- VMnAs (P4/nmm): r2SCAN meta-GGA product of resistivity and electron mean free path along the least favourable axis 34.3 ×10⁻¹⁶ Ω m²
- Hf4MnN2 (Cmcm): r2SCAN meta-GGA Hf 5d orbital occupancy per atom 2.8, occupied Hf 5d band center relative to the Fermi level -2.59 eV, Mn 3d orbital occupancy per atom 5.7, occupied Mn 3d band center relative to the Fermi level -2.14 eV, N 2p orbital occupancy per atom 4.1, occupied N 2p band center relative to the Fermi level -5.13 eV
- CrSbS₄ (C2/m): r2SCAN+rVV10 electron effective mass m* (in-plane) 1.1 mₑ, electron effective mass mn* (density of states) 2.9 mₑ, NC (300 K) 1.2e+20 cm^-3, separation between the lowest conduction band and the next one of the same spin 0.92 eV, effective hole mass 1.3 mₑ, effective mass of holes within the layers 3.8 mₑ
- BaRh₂In₂ (Fddd): r2SCAN meta-GGA ΔHf -0.5 eV/atom